Calculated properties

Calculations on O9Pb3SiTi2 (space group P4/mmm, no. 123) with revPBE yield a hole conductivity effective mass (directional harmonic mean) of 0.462 m₀.

Calculations on N4NbTa3 (space group C2, no. 5) (+3.38% [010]/[100] shear strain) with DFT-r2SCAN yield a hole conductivity effective mass (directional harmonic mean) of 0.184 m₀, an E_strain of 9.252 meV atom⁻¹ and a shear component of the stress tensor of 8.081 GPa.